[GGA-PBEsol] CdZnS2 (space group P3m1), (11-20) surface, 9.8 Å film: calculated VBM–CBM gap = 2.0 eV
[GGA-PBE] trigonal MoN2Ta (space group P-3m1, #164): formation enthalpy = -0.7 eV per atom
[GGA-PBEsol] MgCd3ZnTe5 (space group Cm), Cl substituting for Te (next to 1 Cd and 3 Mg), 1 in 15: lattice constant a = 7.852 angstrom, b = 4.529 angstrom, cell length c = 18.63 angstrom, average distance from the impurity site to the 4 nearest atoms = 2.802 angstrom, change in average atomic volume = 0.136 %
[SevenNet-l3i5 (machine-learned potential)] tetragonal In2MnNi4Re (space group P4/mmm, #123) (remark: doubtful: the cell and its end members may not have kept one structure): ΔH_mix relative to MnNi2In (Fm-3m) and ReNi2In (Fm-3m) = 30.88 meV atom⁻¹